MoWO3 (R3c) / hybrid DFT (HSE06) / aggregate shear-wave velocity VS: 4.285 km/s / θD^el: 650.0 K
LaY3Ni4 intermetallic (Cm, monoclinic) / HSEsol / density of states within about 0.4 eV of the Fermi energy: 0.537 states/eV per atom / E_mix (ref. LaNi and YNi, both Cmcm): 4.853 meV per atom
cadmium mercury selenide (CdHg3Se4) (Cm, monoclinic) / Stillinger-Weber (force field) / volume: 28.0 A^3/atom
NbRuRhAl intermetallic (I-4m2, tetragonal) / hybrid DFT (HSE06) / formation energy per atom: -0.87 eV atom⁻¹